Simulation summary

Q: What does rev-vdW-DF2 give for the reaction Ru(dmbd)* + O* → Ru* + CH3C(CH2)C(CH2)(CH3)O* on Ru(0001) (dmbd: 2,3-dimethylbutadiene) (remark: the saddle is only one stage's, and another may be higher; DFT didn't follow the whole path)?
A: The Ru-C distance in the transition state (breaking bond) is 2.12 Å, the C-O distance in the transition state (forming bond) is 1.83 Å, the magnitude of the transition state's imaginary frequency (rigid slab) is 393 cm-1, the net Bader charge on the adsorbate in the transition state is -0.89 e and the zero-point correction to the forward barrier is -0.11 eV.